According to GGA-PBEsol, the band of the C-H stretch of CH2 bonded to C and N (the highest in wavenumber of 3 such; one mode per cell) at the reacting site after the step N-H* + Hf(NEtMe)4 → N-Hf(NEtMe)3* + HNEtMe on AlN(10-10), with one NH2 on each top Al and one H on each top N (0.9 nm² cell) (remark: not checked against measurements; the product may have lower forms; rough, from few k-points) has a total in-plane IR intensity per cell (both components added) of 11 km/mol.